Simulation summary

* AlInAg2Pd2Zr2 [P-4m2], neutral In vacancy (VIn), relative to the pure elements, supercell of 32 atoms: DFT-r2SCAN formation enthalpy 2.8 eV
* Sn2Si4C3Ge3 [Pm], neutral Si-on-Sn antisite (SiSn) (next to 1 C), relative to the pure elements, supercell of 24 atoms: DFT-r2SCAN formation enthalpy -0.9 eV